Calculated properties

a-InGaO (In:Ga = 2:1), O atom (bonded to 3 In at 2.04 to 2.09 Å), pristine, quenched model 8; r2SCAN meta-GGA (remark: such values missed their lab check; a learned potential made the glass); quadrupole coupling C_Q of ¹⁷O 5.26 MHz; field-gradient asymmetry η 0.49
a-GaZnO (Ga:Zn = 1:2), O atom (bonded to 1 Ga and 2 Zn at 1.83 to 2.06 Å), pristine, quenched model 5; HSE06 on r2SCAN geometries (remark: such values missed their lab check; a learned potential made the glass); quadrupole coupling C_Q of ¹⁷O 4.27 MHz
amorphous-phase InGaZnO4, O atom (bonded to 2 Ga and 2 Zn; 3.30 Å from the defect) at an O vacancy (charge +2; the missing O was bonded to 1 In, 1 Ga and 2 Zn; nearest metals Zn at 2.2 Å, Zn at 2.4 Å, Ga at 2.5 Å, In at 2.6 Å and Ga at 3.5 Å); HSE06 on r2SCAN geometries (remark: such values missed their lab check; a learned potential made the glass); quadrupole coupling C_Q of ¹⁷O -4.68 MHz
a-InGaO (In:Ga = 1:1), O atom (bonded to 1 In and 2 Ga at 1.85 to 2.19 Å), pristine, quenched model 5; r2SCAN meta-GGA (remark: such values missed their lab check; a learned potential made the glass); quadrupole coupling C_Q of ¹⁷O 5.39 MHz; field-gradient asymmetry η 0.29